First-principles data

We ran PBEsol on lanthanum nitride (LaN2) in C2/c and found that its Θ_D (elastic) is 368.0 K.
When Zn2Cd3SeTe4 in R3m is calculated with r2SCAN, the computed band gap is 0.95 eV.
We ran r2SCAN on a neutral Sb vacancy defect (Vac(Sb)) (site 1 of 2) in B7P4AsSb2 in Cm (28-atom cell) and found that its avg. 1NN radial relaxation around the defect (+ outward, − inward) is 0.095 Å and its maximum change in position of a host atom is 0.200 Å.
When a (010)-oriented surface of ytterbium platinum germanide (YbPtGe) in Pnma (4.4 Å film) is calculated with PBEsol, the surface energy per unit area is 1.33 J m-2.
We ran PBEsol+DMFT on a neutral Mn-on-Au antisite in Mn2AuS4 in Fd-3m (28-atom cell) and found that its largest paramagnetic-state d-shell local moment at long times is 3.992 μ_B and its maximum instantaneous local moment of a d shell is 4.102 μ_B.
When the (100) surface of AgCd2AlS4 in I-42m (5.7 Å film) is calculated with HSE06, the ionisation energy is 6.81 eV.
When Zr-site Zn (Zn(Zr)) (6-fold site) in hexagonal ZrO (1 in 18) is calculated with PET-MAD-S 1.6 (machine-learned potential), the substitution energy is 3.62 eV.
We ran WC on O-site P (P(O)) (next to 1 Te) in gamma-TeO2 in P2_12_12_1 (12.5% P) and found that its net spin magnetisation per cell is 1 μ_B and its max. atomic spin moment m_s is 0.304 μ_B.
When a neutral Ta vacancy defect (Vac(Ta)) in tantalum silicide (TaSi2) in P3_212 (27-atom cell) is calculated with PBEsol, the electronic density of states near the Fermi level (within about 0.4 eV) is 0.293 states/eV per atom.
We ran vdW-DF-cx on the Heusler GaMnCo2(110) surface in Fm-3m (6.0 Å film) and found that its electronic density of states near the Fermi level (within about 0.2 eV) is 1.018 states/eV per atom, its spin polarization P close to the Fermi level is 5.23 % and its max. atomic spin moment m_s is 3.187 μ_B.
When Fe substituting for Co in UCoO4 in Imma (1 in 4) is calculated with HSE06, the computed largest gap near E_F is 1.109 eV, the computed energy separation between the highest filled and lowest empty states is 1.109 eV, the net spin magnetisation per cell is 13 μ_B and the max. atomic spin moment m_s is 3.295 μ_B.
We ran PBEsol on Cl-site Se (Se(Cl)) in a sheet of TlRuOCl4 (1 in 16) and found that its substitution energy is 1.24 eV.
When the Hg3S2Se(010) surface in Cmc2_1 (7.3 Å film) is calculated with HISS+SOC, the computed smallest valence-to-conduction band gap at the same k-point is 1.816 eV.
We ran r2SCAN+D3(BJ)-ATM on a (110)-oriented surface of calcium lanthanum germanide (Ca3LaGe2) in Pmc2_1 (8.5 Å film) (remark: doubtful: it includes the strain energy of another functional's geometry) and found that its surface energy per unit area is 1.00 J m-2.
When Li4Si2Se3S3 in P1 is calculated with HSE06, the direction-averaged hole mass m_h (harmonic mean) is 0.879 m_0.
When the In-Au-Sn compound InAu3Sn in Pmmn is calculated with MS-B86bl, the electronic density of states near the Fermi level (within about 0.4 eV) is 0.373 states/eV per atom.
When Ir-site Ru (Ru(Ir)) in iridium aluminum fluoride (IrAlF6) in R-3 (1 in 4) is calculated with HSE06, the computed energy separation between the highest filled and lowest empty states is 2.835 eV, the net spin magnetisation per cell is 1 μ_B and the max. atomic spin moment m_s is 0.743 μ_B.
We ran r2SCAN on Co-site Ga (Ga(Co)) (site 5 of 7) in NiCo7SiGe3 in Pm (1 in 14) and found that its electronic density of states near the Fermi level (within about 0.4 eV) is 0.512 states/eV per atom, its spin polarization P close to the Fermi level is -28.82 %, its net spin magnetisation per cell is 12.95 μ_B and its max. atomic spin moment m_s is 1.470 μ_B.
When As substituting for Te (site 1 of 4) in InAl3Te4 in P63mc (1 in 24) is calculated with r2SCAN+D4 (remark: doubtful: the moment doesn't fit the electron count, so bands are partly filled on this k-mesh), the computed largest gap near E_F is 0.659 eV and the computed energy separation between the highest filled and lowest empty states is 0.000 eV.
When a neutral Ge antisite on the Sn site (Ge(Sn)) (site 4 of 5) in Sn5Ge2Si5 in P3m1 (36-atom cell) is calculated with PBEsol, the electronic density of states near the Fermi level (within about 0.4 eV) is 0.115 states/eV per atom.
When Ga-site Cd (Cd(Ga)) (site 2 of 3) in silver gallium aluminum selenide (Ag3Ga2AlSe6) in I-4 (1 in 4) is calculated with HSE06 (remark: doubtful: it includes the strain energy of another functional's geometry), the substitution energy is 1.43 eV.
When a sheet of GaSF in R3m (2 layers) is calculated with r2SCAN, the computed band gap is 0.84 eV.
When a (001)-oriented surface of barium tantalum nitride (Ba2TaN3) in C2/c (6.6 Å film) is calculated with rev-vdW-DF2, the ionisation energy is 3.54 eV.
We ran r2SCAN on a neutral S vacancy defect (Vac(S)) (site 2 of 3) in a sheet of Bi5SbS3Te6 (30-atom cell) (remark: doubtful: the cells may differ in a second way, such as a distortion that only some of them made, so their differences needn't come from the stated change) and found that its electron affinity is 4.15 eV.
When sodium lithium sulfide (NaLi3S4) in C222 is calculated with HSE06 (remark: doubtful: it includes the strain energy of another functional's geometry), the formation energy from the elements is -0.95 eV per atom.
When the (001) surface of Ti2AlO5 in Cmcm (4.8 Å film) is calculated with r2SCAN+D3(BJ), the surface energy per unit area is 1.84 J m-2.
When LiTlSSe in C2 is calculated with r2SCAN, the lattice constant a is 8.312 Å, the b-axis length is 11.80 Å and the lattice parameter c is 5.800 Å.
When a neutral C vacancy in NbMo3C2N2 in P-6m2 (32-atom cell, from the pure elements) is calculated with PBEsol, the E_f is 1.88 eV.
We ran r2SCAN on Ba substituting for Sr (site 2 of 2) in Sr3Cu4As4 in P-3m1 (1 in 9) and found that its electronic density of states near the Fermi level (within about 0.4 eV) is 0.365 states/eV per atom.
When the (11-20) surface of VGaO2 in R-3m (8.3 Å film) is calculated with HSE06, the electronic density of states near the Fermi level (within about 0.2 eV) is 0.207 states/eV per atom.
We ran HSE06 on Si-site Au (Au(Si)) (site 1 of 3) in orthorhombic BaSi2 in Pnma (1 in 32) (remark: doubtful: a label or description may not fit the structure that was computed) and found that its ⟨d_NN⟩ (dopant site, 3-fold coordination) is 2.833 Å.
We ran PBEsol on a (110)-cut slab of Hf-Ti-Mn-Rh compound HfTiMnRh (about 9 Å thick, with Re for the outermost Mn) and found that its E_vac − E_F is 4.58 eV.